DFT results

Q: What does PBEsol give for orthorhombic magnesium rhodium silicide MgRhSi2 [Cmcm]?
A: The E_form is -0.57 eV atom⁻¹.

Task: estimate the PBEsol result for tetragonal Zr2Co2Al intermetallic [P4/mbm].
Answer: E_form -0.45 eV atom⁻¹